Simulation summary

r²SCAN's bands with HSE06's correction to the gap (with spin-orbit coupling) predicts that ZnSnSbP (Cc) (temperature: 300, carriers: electrons, doping: 19) has a calculated band gap with spin-orbit coupling of 0.81 eV.
HSE predicts that Mn2AlCr3Se8 (#166) has a calculated least direct gap of 1.93 eV.
r²SCAN predicts that Ho2Ir3Ga9 (#63) has a volume of 16 Å³ per atom.
HSE predicts that Ba9Nb10O30 (#2) has a formation energy of -2.9 eV per atom.
r²SCAN+rVV10 gives Y2Ag3Cd3 (#160) a volume of 21 Å³ per atom.
r²SCAN+rVV10 gives Sr3WN4 (#114) a density of 6.10 g/cm³, an energy above competing phases of 127 meV/atom and a cohesive energy of 5.26 eV/atom.
DFT-LDA predicts that Y6C2N (C2/m) has a shear modulus of 28 GPa and a Young's modulus of 75 GPa.
an optimally tuned hybrid (PBE-based) gives Sb2Se2S (#62) a tuned share of exact exchange at short range of 24.2 % and a spread of the Wannier function that it's tuned on of 3.25 Å².